DFT results

formula & symmetry & method & mean atomic volume [Å3/atom] \\
\hline
LaWN2 & P4/mmm & r²SCAN & 14.4 \\